Simulation summary

At the PBEsol level, Re3Co5 (space group Pmm2) ((010) biaxial strain, ε_∥ = +2.4%, ε_⊥ = 0) (remark: doubtful) shows an energy difference ΔE with respect to the unstrained lattice of 28.22 meV per atom.

According to EAM (force field), FePtPdNi (space group Pmmm) (-1.2% biaxial strain in the (100) plane) has an energy difference ΔE with respect to the unstrained lattice of 1.268 meV per atom and an average in-plane stress (σ_xx + σ_yy)/2 (tensile > 0) of -1.390 GPa.

At the MACE-MPA-0 (machine-learned potential) level, Ni3Cu3Sn2 (space group Pmm2) (-1% uniaxial strain parallel to [001]) shows an energy difference ΔE with respect to the unstrained lattice of 0.481 meV per atom and a uniaxial stress σ (positive in tension) of -1.113 GPa.

At the PBE+D3(BJ) level, Nb2WMoS8 (space group Cm) (uniaxial strain ∥ [001]: -4.5%, transverse dimensions constant) shows an energy difference ΔE with respect to the unstrained lattice of 26.00 meV per atom and a uniaxial stress σ (positive in tension) of -10.46 GPa.

According to PBEsol, Rb2GeS3 (space group C2/m) (+4.5% biaxial strain in the (001) plane) has an energy difference ΔE with respect to the unstrained lattice of 9.060 meV per atom and an average in-plane stress (σ_xx + σ_yy)/2 (tensile > 0) of 1.145 GPa.

At the PBE level, SrPbTi2O6 (space group P4/mmm) (-0.75% biaxial strain in the (001) plane) shows an energy difference ΔE with respect to the unstrained lattice of 1.557 meV per atom and an average in-plane stress (σ_xx + σ_yy)/2 (tensile > 0) of -2.569 GPa.

According to SevenNet-l3i5 (machine-learned potential), In2GaAl3As6 (space group Cm) ((010) plane strained biaxially by +2%) has an energy difference ΔE with respect to the unstrained lattice of 6.927 meV per atom and an average in-plane stress (σ_xx + σ_yy)/2 (tensile > 0) of 2.146 GPa.

At the r2SCAN level, InGaAl2O6 (space group Cm) ((010) plane strained biaxially by -1%) shows an energy difference ΔE with respect to the unstrained lattice of 2.372 meV per atom and an average in-plane stress (σ_xx + σ_yy)/2 (tensile > 0) of -3.518 GPa.